DFT results

| compound | symmetry | system | theory | remark | result |
|---|---|---|---|---|---|
| an extra Al atom in hydrogenated amorphous silicon carbide (SiC:H) with 42% H | - | charge 0, mean over cells' lowest sites | DD-PBE0 on r²SCAN geometries | not checked against measurements; the glass is a bond-switching model | solution energy relative to an isolated Al atom -1.98 eV |
| an extra Ga atom in borosilicate glass with four B to 15 Si | - | charge +2, Fermi level at mid-gap, mean over cells' lowest sites | r²SCAN+rVV10 on r²SCAN geometries | not checked against measurements; the glass is a bond-switching model | heat of solution relative to bulk Ga 4.28 eV; solution energy relative to an isolated Ga atom 1.25 eV |
| tungsten semicarbide (W2C) | P-31m | Ru_C, lowest-energy inequivalent site, rich limits bounded by the elemental phases or spontaneous vacancy formation, competing compounds not considered | r2SCAN | not checked against measurements | heat of solution of bulk ruthenium at the W-rich limit 4.36 eV; heat of solution of bulk ruthenium at the C-rich limit 4.44 eV |
| ditantalum carbide (Ta2C) | P-3m1 | Ru_C | r2SCAN | not checked against measurements | heat of solution of ruthenium (references: bulk Ru, diamond-phase carbon) 7.21 eV |
| densified amorphous SiO2 | - | one NH3 molecule, at one cell's lowest site, centred 2.37 Å from the nearest atom of the undisturbed glass, closest contact N to Si 2.05 Å | PBE0-D3(BJ) on r²SCAN+rVV10 geometries | not checked against measurements; the glass is a bond-switching model | dissolution energy (referenced to the free gas, negative if favorable) -0.60 eV |
| CuAl2 | I4/mcm | He trapped at a vacancy of Al, He next to 9 Al and 4 Cu, including the vacancy's formation, He taken from He gas, removed Al referred to the pure element | r²SCAN+rVV10 on rescaled r²SCAN geometries | not checked against measurements | energy of solution ΔE_sol (ZPE not included) 2.30 eV; impurity solution energy after r2SCAN zero-point correction 2.36 eV |
| extra tin atom in fluorosilicate glass (SiOF) with F content of 7% | - | q = +1, midgap Fermi level, mean over the most stable site in each supercell | DD-PBE0 on r²SCAN geometries | not checked against measurements; the glass is a bond-switching model | solution energy relative to an isolated Sn atom -1.36 eV |
| platinum dialuminide (PtAl2) | Fm-3m | bound H–vacancy pair, with the vacancy on the Pt site,, H neighboring 2 Al, incl. Pt vacancy formation, μ_H from H2(g), μ_Pt from pure Pt | r²SCAN+rVV10 on rescaled r²SCAN geometries | not checked against measurements | energy of solution ΔE_sol (ZPE not included) 3.87 eV; impurity solution energy after r2SCAN zero-point correction 3.89 eV |
| an extra Ni atom in organosilicate glass (SiCOH) with two methyl groups to three Si | - | charge -1, Fermi level at mid-gap, mean over cells' lowest sites | HSE06 on r²SCAN geometries | not checked against measurements; the glass is a bond-switching model | solution energy relative to an isolated Ni atom 1.08 eV |
| nickel monoaluminide (NiAl) | Pm-3m | Ar_i, preferred site, Ar with 4 Ni and 2 Al as neighbors, referenced to gas-phase Ar | RPBE on rescaled r²SCAN geometries | not checked against measurements; the small cell strains the interstitial, raising its energy | energy of solution ΔE_sol (ZPE not included) 11.29 eV; impurity solution energy after r2SCAN zero-point correction 11.34 eV |
| an extra Cu atom in organosilicate glass (SiCOH) with one methyl group to three Si | - | charge +1, Fermi level at mid-gap, mean over cells' lowest sites | r²SCAN+rVV10 on r²SCAN geometries | not checked against measurements; the glass is a bond-switching model | heat of solution relative to bulk Cu 2.18 eV; solution energy relative to an isolated Cu atom -1.96 eV |
| sp²-bonded amorphous BN | - | one N2 molecule, most stable site in a single supercell, center 3.06 Å from the nearest unperturbed host atom, shortest guest–host distance d(N–N) = 3.09 Å | r²SCAN on r²SCAN+rVV10 geometries | not checked against measurements; the glass is a bond-switching model; for the intact gas, which may also react with the glass | dissolution energy (referenced to the free gas, negative if favorable) -0.04 eV |
| additional cobalt atom in an amorphous SiOCN matrix containing 11% hydrogen | - | q = -1, midgap Fermi level, mean over the most stable site in each supercell | r²SCAN+rVV10 on r²SCAN geometries | not checked against measurements; the glass is a bond-switching model | heat of solution relative to bulk Co 2.79 eV; solution energy relative to an isolated Co atom -2.10 eV |
| interstitial Bi in amorphous Al2O3 | - | q = +1, midgap Fermi level, mean over the most stable site in each supercell | r2SCAN | not checked against measurements; a learned potential made the glass | heat of solution relative to bulk Bi 2.91 eV; solution energy relative to an isolated Bi atom 0.63 eV |
| hydrogenated amorphous silicon nitride (SiN:H) with 20% H (modelled as Si44N62H26) | - | one Kr atom, at one cell's lowest site, centred 2.78 Å from the nearest atom of the undisturbed glass, closest contact Kr to H 2.79 Å | r²SCAN+rVV10 | not checked against measurements; the glass is a bond-switching model | dissolution energy (referenced to the free gas, negative if favorable) -0.40 eV; solution-energy zero-point correction ΔE_ZPE 0.01 eV |
| hafnium diboride (HfB2) | P6/mmm | Ru_Hf, chemical-potential range limited by precipitation of the pure elements or by vacancies forming spontaneously, without other compounds as competing phases | optB86b-vdW on r²SCAN geometries | not checked against measurements; may not be converged with the cell's size | heat of solution of bulk ruthenium at the Hf-rich limit 4.47 eV; heat of solution of bulk ruthenium at the B-rich limit 1.35 eV |
| interstitial Al in amorphous Ir45Ta55 | - | geometry-optimized from the largest cavities, site average | PBEsol on r²SCAN geometries | not checked against measurements; a learned potential made the glass | heat of solution relative to bulk Al -0.57 eV; solution energy at the easiest hop's saddle against bulk Al 0.88 eV |
| titanium monocarbide (TiC) | Fm-3m | bound H–vacancy pair, with the vacancy on the C site,, H neighboring 6 Ti, incl. C vacancy formation, μ_H from H2(g), μ_C from pure C | RPBE on rescaled r²SCAN geometries | not checked against measurements | energy of solution ΔE_sol (ZPE not included) -0.20 eV; impurity solution energy after r2SCAN zero-point correction -0.18 eV |
| amorphous Si28B6P4O75 (BPSG, 3 B : 2 P : 14 Si) | - | one HCl molecule, lowest-energy interstitial site of one cell, centre 2.67 Å from the nearest pristine host atom, shortest contact with the host H···O 1.48 Å | rev-vdW-DF2 on r²SCAN+rVV10 geometries | not checked against measurements; the glass is a bond-switching model; for the intact gas, which may also react with the glass | dissolution energy (referenced to the free gas, negative if favorable) -0.50 eV |
| cobalt monosilicide (CoSi) | P213 | bound F–vacancy pair, with the vacancy on the Co site,, relative to the defect-free crystal, F adjacent to 1 Si, HF as F source and H2 as by-product, pure Co as reservoir for the removed Co | r²SCAN+rVV10 on rescaled r²SCAN geometries | not checked against measurements | energy of solution ΔE_sol (ZPE not included) 4.00 eV; impurity solution energy after r2SCAN zero-point correction 3.94 eV |
| interstitial Cu in amorphous Y2Si2O7 | - | q = +1, midgap Fermi level, mean over the most stable site in each supercell | DD-PBE0 on r²SCAN geometries | not checked against measurements; a learned potential made the glass; the glass settled further in some cells | solution energy relative to an isolated Cu atom -2.42 eV |
| extra La atom in OSG (SiCOH) with a CH3:Si ratio of 1:3 | - | q = +1, midgap Fermi level, mean over the most stable site in each supercell | HSE06 on r²SCAN geometries | not checked against measurements; the glass is a bond-switching model | solution energy relative to an isolated La atom -5.29 eV |
| hafnium mononitride (HfN) | Fm-3m | Ta_Hf | PBEsol on r²SCAN geometries | not checked against measurements | E_sol(Ta), μ_Ta = E_bulk(Ta), μ_Hf = E_bulk(Hf) 1.60 eV |
| niobium metal (Nb) | Im-3m | W_Nb | RPBE on r²SCAN geometries | not checked against measurements | heat of solution of W from bulk tungsten -0.05 eV |